Crystal & Symmetry & System & Theory & Calculated band gap [eV] \\
\hline
ordered Sn$_{0.25}$Ge$_{0.75}$O$_2$ & Immm & +1.6% uniaxial strain along [010] & PBE+D3(BJ) & 0.9 \\